{"compound": "Cu2NiCrF7", "space_group": "No. 74", "method": "r2SCAN", "magnetic moment [μB/atom]": 0.1}